KMnZrSe₃ [Cmcm, #63]; r²SCAN+rVV10; nearest neighbours (Mn–Se) 2.45 Å; nearest neighbours (Zr–Se) 2.75 Å; nearest neighbours (K–Se) 3.26 Å
La₅Si₂ [C2/c, #15]; r2SCAN; nearest neighbours (La–Si) 3.07 Å